Relaxed structures from a DFT study of interstitial Si near the interface of SiO2 on Si3N4

They can include metastable forms and reference structures, such as a clean host or a free molecule. Learned potentials proposed many of the starting structures, and made any amorphous part.

A periodic cell (H11N81O75Si98, charge +1, net moment 1 μB), relaxed in HSE06:
265
Lattice="11.3 0 0 0 11.3 0 0.0291 0.0511 25.4063" pbc="T T T"
Si 6.878 8.602 0.238
O 6.335 10.13 0.16
O 9.032 5.866 0.339
N 1.829 6.472 0.341
O 10.486 10.551 0.322
N 10.772 7.825 0.39
Si 3.252 9.764 0.365
Si 9.672 2.228 0.729
O 4.983 5.919 0.832
N 4.211 8.375 0.815
O 11.128 2.922 0.946
N 1.7 9.277 0.872
Si 1.187 1.986 1.09
Si 6.109 4.792 1.134
N 3.82 11.158 1.148
N 8.344 3.085 1.306
Si 3.492 3.806 1.35
Si 5.552 10.898 1.318
Si 10.038 6.583 1.39
N 6.299 1.03 1.642
O 2.581 2.515 1.712
N 9.286 0.851 1.848
N 5.097 3.502 1.769
N 6.649 7.944 1.818
Si 10.633 11.104 1.893
N 11.229 5.49 1.991
Si 1.542 6.129 1.964
Si 7.805 1.593 2.095
N 0.694 0.849 2.229
N 2.719 4.95 2.332
N 7.13 5.275 2.44
Si 5.061 8.402 2.382
Si 1.332 9.187 2.578
Si 5.547 2.143 2.753
Si 8.062 3.89 2.809
N 11.003 9.743 2.844
N 5.248 10.033 2.825
N 9.178 7.103 2.868
H 10.298 9.021 2.946
Si 3.803 11.006 2.931
Si 7.422 6.916 2.952
N 1.498 7.537 3.063
N 7.106 2.546 3.421
Si 11.002 4.614 3.458
H 3.652 6.855 3.459
N 2.411 10.169 3.52
N 4.349 1.248 3.669
N 0.89 3.414 3.74
N 9.513 3.85 3.742
N 4.421 7.467 3.678
Si 0.723 1.684 3.838
Si 2.392 4.229 3.85
H 9.755 1.913 4.118
N 10.474 1.284 4.44
Si 9.678 6.724 4.516
N 11.182 6 4.626
N 6.841 7.389 4.564
N 2.433 5.662 4.72
Si 1.367 6.916 4.713
N 1.98 1.136 4.897
N 3.445 3.52 4.992
Si 3.541 1.858 5.117
N 8.453 5.57 5.084
Si 5.261 7.199 5.15
Si 1.906 10.713 5.101
H 7.436 2.474 5.192
Si 9.041 4.039 5.456
N 0.333 10.419 5.66
Si 10.288 0.313 5.77
N 9.284 7.789 5.822
Si 7.805 6.86 5.904
N 8.075 2.729 5.953
Si 3.327 4.989 5.952
N 4.888 5.661 6.005
N 1.875 7.7 6.193
N 3.085 10.144 6.238
N 8.925 10.688 6.256
H 10.846 5.043 6.368
H 5.563 10.666 6.429
N 5.077 8.271 6.536
N 4.189 1.534 6.689
N 10.175 4.341 6.653
Si 3.371 8.523 6.782
Si 9.306 9.093 6.874
Si 4.291 11.132 6.974
N 10.738 0.858 7.305
N 2.297 5.178 7.358
Si 5.81 5.275 7.42
N 7.02 6.557 7.376
Si 0.363 10.649 7.367
Si 7.478 2.498 7.539
N 6.074 3.549 7.642
Si 1.844 6.799 7.726
N 7.705 9.163 7.716
Si 7.984 10.899 7.729
Si 6.342 8.136 7.83
N 6.805 0.879 7.906
N 10.769 9.292 7.928
N 1.642 0.22 8.123
Si 4.687 2.557 8.082
N 0.593 3.17 8.248
Si 10.261 3.811 8.234
N 3.178 7.7 8.31
Si 0.544 1.507 8.39
N 8.941 2.726 8.481
Si 1.963 4.074 8.611
N 4.223 10.852 8.698
N 4.921 5.551 8.835
N 3.271 3.098 8.864
N 0.594 6.961 8.92
Si 5.67 0.386 9.225
N 8.893 11.164 9.161
Si 0.252 8.615 9.274
Si 4.311 7.023 9.419
N 5.635 8.149 9.44
Si 2.599 10.982 9.418
Si 9.424 1.464 9.542
N 10.223 4.874 9.578
H 5.291 4.994 9.595
N 5.096 1.87 9.703
N 1.7 9.561 9.847
N 11.098 1.279 9.945
N 1.705 4.844 10.14
H 9.384 4.825 10.135
Si 0.249 5.756 10.182
N 6.484 10.66 10.273
Si 3.559 2.306 10.395
Si 8.067 11.2 10.646
N 2.408 1.005 10.652
Si 5.889 9.148 10.809
N 8.447 1.599 10.929
N 10.909 8.703 10.86
N 3.858 6.506 11.008
H 8.806 7.053 10.982
Si 0.653 0.879 11.348
Si 2.915 5.042 11.324
Si 1.171 9.235 11.441
N 3.637 3.488 11.688
Si 9.973 7.556 11.719
N 11.172 6.279 11.819
O 7.07 8.775 11.897
N 4.494 9.175 11.877
N 8.716 10.803 12.212
Si 3.766 7.654 12.283
N 0.94 10.697 12.258
N 2.044 8.048 12.387
Si 9.072 1.221 12.451
N 10.79 1.62 12.568
O 2.22 5.446 12.753
O 5.574 4.742 12.898
Si 1.151 6.653 12.916
Si 7.445 9.986 12.958
N 6.09 11.099 12.994
Si 4.476 3.558 13.227
N 9.603 8.19 13.262
Si 4.636 10.246 13.267
H 10.149 9.024 13.448
O 3.294 11.12 13.458
O 7.988 1.73 13.582
O 5.333 2.263 13.623
N 4.662 7.069 13.719
O 7.445 6.759 13.848
Si 1.739 10.775 13.753
Si 6.485 1.193 13.909
Si 5.999 5.967 13.862
Si 0.071 1.862 14.129
O 0.93 3.21 14.367
Si 8.391 7.971 14.436
O 3.483 3.806 14.538
O 0.851 6.932 14.507
O 1.077 0.676 14.564
N 7.574 9.475 14.6
O 1.511 9.48 14.668
N 4.872 9.564 14.861
O 10.125 1.755 15.143
Si 4.55 7.935 15.205
O 6.186 5.156 15.268
O 6.422 0.568 15.425
Si 2.163 3.423 15.413
Si 1.566 8.072 15.434
Si 6.302 10.232 15.575
O 3.08 7.662 15.795
O 9.102 7.805 15.876
O 2.434 2.041 16.244
O 5.654 7.394 16.3
O 1.543 4.485 16.532
Si 10.154 1.998 16.723
Si 6.35 5.957 16.652
O 10.624 6.011 16.879
O 0.939 8.338 16.91
O 10.347 3.555 16.995
Si 9.285 6.85 17.139
O 7.864 6.074 17.24
O 6.179 10.01 17.193
Si 1.701 1.085 17.339
O 8.764 1.527 17.337
Si 0.121 4.691 17.318
O 1.935 10.774 17.286
O 0.104 1.246 17.396
O 5.537 5.103 17.716
Si 1.364 9.451 18.008
O 4.75 2.753 18.383
O 9.549 7.643 18.544
Si 5.861 10.736 18.604
O 2.326 1.605 18.732
Si 7.964 1.781 18.699
O 7.292 3.253 18.737
O 4.413 0.128 18.835
O 6.849 0.663 18.807
Si 5.811 3.916 18.755
O 11.237 9.75 18.787
O 0.268 4.743 18.934
O 2.522 8.922 19.059
Si 3.878 1.63 19.15
Si 10.044 8.877 19.43
O 6.106 9.676 19.824
O 8.955 1.492 19.936
O 8.702 9.58 19.911
O 5.615 4.673 20.161
O 3.848 6.792 20.207
Si 2.81 8.023 20.395
Si 0.25 4.439 20.515
Si 0.63 7.284 20.556
O 3.889 2.149 20.679
O 1.559 3.553 20.764
Si 7.358 9.677 20.848
O 10.796 8.58 21.027
O 10.188 3.84 21.15
Si 4.715 5.664 21.051
O 0.343 5.894 21.283
Si 8.849 0.783 21.377
Si 2.977 3.215 21.473
O 7.561 11.117 21.575
O 10.19 11.171 21.565
O 3.229 8.846 21.738
O 3.679 4.649 21.767
O 7.268 8.499 21.935
O 5.688 6.431 22.056
Si 10.914 9.917 22.207
O 1.171 10.271 22.343
O 8.812 1.975 22.448
Si 9.852 3.203 22.621
O 2.643 2.466 22.837
Si 6.771 7.274 22.897
Si 2.346 9.349 23.006
O 11.254 2.595 23.11
O 8.046 6.349 23.276
O 10.205 9.338 23.498
Si 1.394 2.898 23.745
O 9.23 4.173 23.741
O 1.429 4.569 23.825
O 1.453 8.203 23.759
O 3.691 6.498 24.019
O 3.283 9.998 24.131
N 6.108 7.754 24.396
Si 8.296 5.271 24.477
Si 2.554 5.458 24.608
H 9.579 1.756 24.783
O 1.553 1.822 24.943
O 6.882 4.725 25.07
Si 9.975 9.214 25.112
O 3.382 4.198 25.201
Si 4.7 7.145 25.158
O 8.452 8.828 25.299
Si 1.14 7.997 25.36

A periodic cell (H11N81O75Si98), relaxed in HSE06:
265
Lattice="11.3 0 0 0 11.3 0 0.0291 0.0511 25.4063" pbc="T T T"
O 8.425 8.767 0.019
O 6.328 10.12 0.178
O 9.03 5.865 0.337
Si 6.869 8.589 0.267
N 1.812 6.492 0.356
N 10.762 7.863 0.425
Si 3.268 9.751 0.376
O 10.484 10.584 0.463
Si 9.668 2.214 0.772
O 4.966 5.912 0.86
N 4.207 8.362 0.86
N 1.707 9.297 0.904
O 11.118 2.918 0.991
Si 1.186 1.994 1.125
Si 6.097 4.793 1.154
N 3.827 11.154 1.163
N 8.332 3.079 1.323
Si 5.555 10.894 1.335
Si 3.481 3.821 1.363
Si 10.029 6.6 1.385
N 6.299 1.029 1.667
O 2.577 2.532 1.757
N 5.083 3.504 1.784
N 9.287 0.875 1.948
N 6.632 7.937 1.85
N 11.222 5.506 2
Si 1.535 6.146 1.973
Si 10.636 11.128 2.004
Si 7.796 1.598 2.134
N 0.706 0.87 2.288
N 2.712 4.967 2.347
Si 5.054 8.402 2.411
N 7.123 5.277 2.457
Si 1.341 9.2 2.602
Si 5.537 2.148 2.763
Si 8.056 3.895 2.817
N 5.251 10.035 2.85
N 9.172 7.102 2.879
N 11.022 9.752 2.932
Si 3.808 11.008 2.941
Si 7.419 6.916 2.966
H 10.32 9.022 2.984
N 1.504 7.546 3.08
N 7.088 2.562 3.443
Si 11 4.625 3.46
H 3.648 6.861 3.491
N 2.422 10.18 3.545
N 4.349 1.249 3.683
N 9.512 3.855 3.742
N 4.415 7.475 3.713
N 0.89 3.435 3.772
Si 0.735 1.708 3.876
Si 2.395 4.243 3.859
H 9.758 1.906 4.121
N 10.485 1.307 4.476
Si 9.681 6.727 4.52
N 11.186 6.008 4.637
N 6.847 7.386 4.583
N 2.441 5.67 4.737
Si 1.372 6.923 4.721
N 1.988 1.151 4.934
N 3.457 3.527 4.994
Si 3.551 1.867 5.126
N 8.463 5.568 5.102
Si 1.916 10.725 5.116
H 7.434 2.479 5.193
Si 5.269 7.201 5.167
Si 9.048 4.032 5.452
N 0.344 10.432 5.672
Si 10.293 0.318 5.788
N 9.289 7.791 5.828
Si 7.814 6.858 5.916
N 8.08 2.725 5.954
Si 3.342 4.989 5.956
N 4.901 5.662 6.019
N 1.887 7.706 6.202
N 3.096 10.148 6.253
N 8.93 10.69 6.268
H 10.867 5.017 6.351
H 5.579 10.671 6.415
N 5.09 8.276 6.55
N 10.196 4.316 6.638
N 4.208 1.54 6.695
Si 3.383 8.527 6.791
Si 9.314 9.094 6.877
Si 4.311 11.136 6.971
N 10.736 0.854 7.326
N 2.313 5.172 7.36
Si 5.827 5.271 7.428
N 7.033 6.555 7.389
Si 0.372 10.654 7.373
Si 7.489 2.494 7.539
N 6.088 3.546 7.648
Si 1.863 6.792 7.72
N 7.716 9.162 7.728
Si 7.994 10.897 7.746
Si 6.353 8.133 7.837
N 6.816 0.879 7.911
N 10.782 9.291 7.92
N 1.653 0.226 8.121
Si 4.7 2.56 8.087
N 0.606 3.164 8.243
Si 10.273 3.797 8.221
N 3.195 7.686 8.313
Si 0.553 1.506 8.398
N 8.949 2.72 8.482
Si 1.974 4.068 8.609
N 4.241 10.856 8.694
N 4.938 5.539 8.842
N 3.281 3.096 8.866
N 0.608 6.955 8.902
Si 5.681 0.393 9.228
Si 0.289 8.614 9.246
N 8.898 11.163 9.181
Si 4.322 7.008 9.425
N 5.643 8.14 9.442
Si 2.616 10.983 9.407
Si 9.429 1.464 9.553
N 10.234 4.865 9.556
H 5.3 4.978 9.603
N 5.105 1.876 9.709
N 1.736 9.554 9.824
N 11.105 1.284 9.95
N 1.707 4.833 10.135
H 9.378 4.859 10.089
Si 0.257 5.748 10.159
N 6.486 10.671 10.278
Si 3.558 2.296 10.393
N 2.414 0.996 10.64
Si 8.07 11.206 10.669
H 8.854 7.069 10.796
N 10.937 8.727 10.814
Si 5.908 9.146 10.799
N 8.457 1.607 10.943
N 3.86 6.473 11.007
Si 0.66 0.882 11.348
Si 2.902 5.018 11.338
Si 1.19 9.24 11.417
Si 9.976 7.567 11.603
N 3.593 3.446 11.706
N 11.163 6.291 11.774
O 7.123 8.797 11.84
N 4.529 9.132 11.875
N 0.961 10.698 12.239
N 8.739 10.822 12.234
Si 3.764 7.629 12.273
N 2.047 8.041 12.355
Si 9.082 1.235 12.469
N 10.805 1.623 12.57
O 2.183 5.441 12.748
O 5.522 4.653 12.883
Si 1.127 6.666 12.891
Si 7.501 9.943 12.969
N 6.138 11.048 13.008
N 9.529 8.211 13.099
Si 4.437 3.483 13.248
Si 4.683 10.196 13.264
O 7.363 6.7 13.439
H 10.068 9.027 13.355
O 3.358 11.096 13.402
O 7.985 1.74 13.593
O 5.308 2.194 13.668
N 4.62 7.011 13.707
Si 1.801 10.791 13.713
Si 5.974 5.921 13.761
Si 6.501 1.147 13.93
Si 0.107 1.85 14.128
Si 8.322 7.786 14.205
O 0.885 3.241 14.39
O 1.226 0.751 14.489
O 3.453 3.794 14.542
O 0.793 6.981 14.466
N 7.592 9.317 14.594
O 1.549 9.505 14.622
N 4.887 9.501 14.848
O 10.187 1.583 15.149
O 6.342 5.22 15.183
Si 4.516 7.878 15.196
O 6.492 0.469 15.423
Si 2.118 3.485 15.434
O 9.057 7.1 15.43
Si 1.538 8.103 15.403
Si 6.328 10.132 15.582
O 3.034 7.634 15.758
O 2.396 2.149 16.323
O 5.585 7.329 16.309
O 1.504 4.608 16.489
O 10.312 3.689 16.614
Si 6.34 5.914 16.632
Si 10.152 2.095 16.671
O 0.899 8.414 16.85
Si 9.185 6.841 16.99
O 10.593 6.102 17.235
O 6.159 9.943 17.191
O 1.85 10.87 17.211
O 8.757 1.719 17.316
Si 0.066 4.696 17.285
Si 1.674 1.173 17.406
O 7.784 6.097 17.357
O 0.097 1.483 17.491
O 5.508 4.923 17.55
O 9.289 8.211 17.813
Si 1.325 9.534 17.962
O 4.756 2.678 18.429
Si 5.946 10.678 18.628
O 6.94 0.615 18.708
Si 7.983 1.804 18.716
O 11.222 9.824 18.747
O 2.367 1.528 18.809
Si 5.77 3.894 18.751
O 0.193 4.348 18.849
O 7.253 3.244 18.861
O 2.512 8.972 18.949
O 4.509 0.071 18.967
Si 10.106 8.668 19.136
Si 3.916 1.563 19.237
O 6.303 9.596 19.785
O 9.011 1.488 19.909
O 5.512 4.801 20.051
O 8.918 9.242 20.08
O 3.7 6.834 20.232
Si 2.574 8.03 20.307
Si 0.213 4.426 20.458
Si 0.301 7.508 20.507
O 3.895 2.16 20.737
O 1.569 3.64 20.815
Si 7.533 9.561 20.847
Si 4.633 5.742 21.024
O 0.184 5.961 20.963
O 10.2 3.82 21.191
Si 8.957 0.756 21.349
Si 2.977 3.249 21.503
O 7.705 11.043 21.491
O 11.175 8.623 21.623
O 10.325 11.227 21.555
O 2.957 8.893 21.665
O 3.711 4.662 21.803
O 5.639 6.48 22.029
O 7.264 8.498 22.018
O 8.821 1.943 22.433
Si 11.007 10.034 22.382
Si 9.845 3.176 22.641
O 1.201 10.562 22.741
O 2.636 2.496 22.866
Si 6.741 7.258 22.91
Si 2.304 9.417 23.048
O 11.238 2.584 23.174
O 7.994 6.294 23.275
O 10.094 9.622 23.634
Si 1.384 2.912 23.769
O 9.203 4.131 23.771
O 1.404 4.589 23.84
O 1.444 8.246 23.812
O 3.683 6.505 24.046
O 3.382 9.909 24.148
N 6.109 7.728 24.434
Si 8.281 5.247 24.486
Si 2.531 5.478 24.618
H 9.576 1.706 24.84
O 1.566 1.853 24.984
O 6.87 4.71 25.101
O 3.352 4.21 25.219
Si 4.689 7.143 25.186
Si 9.954 9.285 25.193
Si 1.127 8.027 25.383

A periodic cell (H11N81O75Si98, charge -1, net moment 1 μB), relaxed in HSE06:
265
Lattice="11.3 0 0 0 11.3 0 0.0291 0.0511 25.4063" pbc="T T T"
Si 1.068 7.919 0.01
O 6.324 10.133 0.159
Si 6.906 8.619 0.253
Si 3.239 9.715 0.333
O 10.54 10.57 0.326
O 9.077 5.816 0.438
N 1.82 6.446 0.363
N 10.738 7.854 0.451
Si 9.662 2.238 0.702
O 5.026 5.909 0.819
N 4.223 8.351 0.822
N 1.705 9.245 0.909
O 11.105 2.94 0.975
Si 1.178 2.02 1.1
Si 6.161 4.79 1.097
N 3.8 11.132 1.117
N 8.325 3.077 1.302
Si 5.53 10.894 1.303
Si 3.515 3.817 1.361
Si 10.052 6.609 1.443
N 6.293 1.019 1.643
O 2.578 2.54 1.733
N 5.126 3.501 1.749
N 9.288 0.852 1.828
N 6.663 7.959 1.842
Si 10.648 11.112 1.883
N 11.249 5.509 2.042
Si 1.565 6.126 1.989
Si 7.804 1.58 2.084
N 0.697 0.872 2.24
N 2.754 4.959 2.361
N 7.138 5.274 2.449
Si 5.062 8.402 2.379
Si 1.327 9.187 2.594
Si 5.55 2.141 2.742
Si 8.062 3.883 2.804
N 5.229 10.039 2.821
N 9.177 7.107 2.919
H 10.294 9.043 2.942
N 11.003 9.763 2.865
Si 3.782 11.007 2.906
Si 7.421 6.916 2.966
N 1.5 7.54 3.093
N 7.11 2.533 3.421
Si 11.002 4.623 3.485
H 3.651 6.865 3.464
N 2.403 10.18 3.531
N 4.335 1.255 3.654
N 9.507 3.857 3.748
N 4.422 7.473 3.686
Si 0.718 1.691 3.842
N 0.89 3.422 3.762
Si 2.396 4.232 3.862
H 9.744 1.905 4.104
N 10.467 1.291 4.445
Si 9.669 6.721 4.554
N 6.835 7.381 4.585
N 2.422 5.662 4.737
N 11.174 6.002 4.67
Si 1.358 6.918 4.732
N 1.973 1.143 4.909
N 3.446 3.523 5.007
Si 3.538 1.859 5.112
N 8.447 5.564 5.125
Si 1.898 10.72 5.106
H 7.422 2.465 5.188
Si 5.252 7.205 5.16
Si 9.03 4.025 5.456
N 0.324 10.424 5.666
Si 10.275 0.316 5.771
Si 7.791 6.857 5.929
N 9.269 7.787 5.855
N 8.057 2.72 5.953
Si 3.318 4.992 5.966
N 4.876 5.668 6.021
N 1.868 7.706 6.208
N 3.071 10.147 6.25
H 10.863 4.99 6.348
N 8.909 10.692 6.261
H 5.546 10.665 6.441
N 5.065 8.277 6.548
N 10.187 4.294 6.636
N 4.184 1.536 6.688
Si 3.36 8.527 6.797
Si 9.288 9.1 6.889
Si 4.275 11.137 6.982
N 10.721 0.865 7.303
N 2.284 5.184 7.366
Si 5.796 5.281 7.436
N 7.004 6.563 7.401
Si 0.348 10.656 7.371
Si 7.462 2.499 7.54
N 6.062 3.555 7.646
Si 1.833 6.806 7.737
N 7.686 9.172 7.724
Si 7.966 10.907 7.736
Si 6.324 8.144 7.848
N 6.785 0.885 7.907
N 10.75 9.303 7.935
N 1.625 0.232 8.121
Si 4.677 2.56 8.084
Si 10.252 3.801 8.228
N 0.588 3.171 8.256
N 3.168 7.7 8.324
Si 0.524 1.511 8.394
N 8.922 2.729 8.484
Si 1.955 4.08 8.619
N 4.2 10.863 8.704
N 3.267 3.111 8.864
N 4.907 5.554 8.85
N 0.575 6.974 8.916
Si 5.651 0.39 9.231
N 8.87 11.172 9.166
Si 0.234 8.628 9.283
Si 4.299 7.027 9.441
Si 2.575 11 9.423
N 5.614 8.159 9.453
Si 9.393 1.472 9.557
N 10.21 4.878 9.555
H 5.268 4.992 9.611
N 5.086 1.878 9.703
N 1.676 9.577 9.839
N 11.069 1.29 9.942
H 9.366 4.849 10.105
N 1.696 4.857 10.138
Si 0.231 5.763 10.17
N 6.462 10.658 10.267
Si 3.553 2.324 10.404
N 2.384 1.036 10.638
Si 8.041 11.199 10.655
Si 5.857 9.157 10.832
N 8.414 1.601 10.938
N 10.887 8.717 10.865
N 3.862 6.506 11.027
H 8.782 7.077 10.962
Si 2.909 5.048 11.331
Si 0.619 0.905 11.35
Si 1.154 9.251 11.442
N 3.648 3.505 11.69
Si 9.941 7.566 11.721
N 11.132 6.277 11.788
O 7.053 8.774 11.888
N 4.467 9.181 11.9
N 0.938 10.73 12.229
N 8.695 10.797 12.208
Si 3.747 7.655 12.311
N 2.016 8.028 12.327
Si 9.044 1.216 12.462
N 10.751 1.638 12.56
O 2.187 5.445 12.739
Si 1.117 6.651 12.875
O 5.568 4.768 12.953
Si 7.423 9.977 12.969
N 6.071 11.096 12.98
Si 4.48 3.574 13.251
N 9.563 8.169 13.269
Si 4.614 10.262 13.302
O 3.29 11.19 13.444
H 10.143 8.971 13.491
O 7.972 1.704 13.602
O 5.333 2.267 13.608
Si 1.729 10.844 13.732
N 4.592 7.073 13.766
Si 6.46 1.174 13.928
O 7.395 6.769 13.895
Si 5.949 5.985 13.955
Si 0.053 1.939 14.115
O 1.02 3.224 14.205
O 0.771 6.949 14.433
O 0.984 0.689 14.549
O 3.495 3.845 14.548
Si 8.367 7.966 14.48
O 1.552 9.481 14.515
N 7.552 9.471 14.592
N 4.841 9.571 14.879
O 10.137 2.05 15.143
Si 4.448 7.959 15.259
O 6.371 0.545 15.423
Si 2.136 3.458 15.376
O 6.146 5.172 15.357
Si 1.44 8.12 15.355
Si 6.303 10.203 15.627
O 2.941 7.704 15.786
O 9.083 7.815 15.907
O 2.38 2.087 16.209
O 5.534 7.372 16.329
O 1.421 4.497 16.432
O 0.576 8.514 16.642
Si 6.304 5.99 16.748
Si 10.065 2.087 16.759
O 10.572 6.026 16.938
O 1.776 10.864 17.125
O 8.68 1.422 17.167
O 10.251 3.603 17.243
Si 9.269 6.919 17.231
O 6.325 9.904 17.184
Si 1.627 1.159 17.328
O 7.82 6.174 17.298
O 0.036 1.334 17.367
Si 0.097 4.726 17.387
Si 1.112 9.542 17.824
O 5.557 5.145 17.863
O 4.588 2.883 18.433
O 4.373 9.119 18.407
Si 7.799 1.516 18.532
O 7.206 3.041 18.516
O 9.581 7.662 18.637
O 11.025 9.854 18.642
Si 5.539 10.407 18.606
O 4.298 0.205 18.682
O 6.685 0.435 18.713
O 2.237 1.674 18.727
Si 2.933 8.493 18.729
Si 5.839 3.842 18.771
O 0.534 4.844 18.93
Si 3.812 1.643 19.122
Si 9.964 8.979 19.506
O 8.914 1.355 19.707
O 8.557 9.665 19.853
O 5.987 9.808 20.101
O 5.93 4.434 20.272
Si 0.821 4.879 20.517
O 4.012 6.261 20.551
Si 2.75 7.274 20.641
O 3.94 1.966 20.703
O 1.995 3.807 20.811
O 1.393 6.362 20.888
Si 7.346 9.851 20.926
O 10.669 8.795 20.973
Si 8.957 0.937 21.255
O 10.75 4.482 21.345
Si 5.076 5.328 21.299
O 10.284 0.069 21.624
Si 3.23 3.101 21.583
O 7.689 11.284 21.661
O 3.007 8.278 21.92
O 9.007 2.382 22.004
O 7.314 8.645 22.041
Si 10.894 9.954 22.105
O 4.244 4.23 22.161
O 6.044 6.264 22.161
O 1.189 10.195 22.331
Si 10.077 3.5 22.477
O 2.644 2.32 22.844
Si 6.933 7.354 22.938
Si 2.231 9.157 23
O 11.289 2.63 23.078
O 8.263 6.555 23.422
O 10.196 9.443 23.482
Si 1.43 2.88 23.707
O 9.339 4.28 23.702
O 1.51 4.561 23.766
O 1.278 8.141 23.837
O 3.717 6.497 24.038
O 3.227 9.831 24.103
N 6.158 7.76 24.42
Si 8.405 5.339 24.485
Si 2.575 5.465 24.607
H 9.575 1.804 24.739
O 1.536 1.859 24.963
O 6.969 4.771 25.045
Si 4.746 7.145 25.147
Si 9.998 9.256 25.068
O 3.388 4.205 25.223
O 8.475 8.901 25.36
